{"compound": "Cd2SrP2", "space_group": "P-3m1", "system": "(0001) face, 7.3 Å film", "method": "DFT-PBE", "ionization potential (IP) [eV]": 4.2}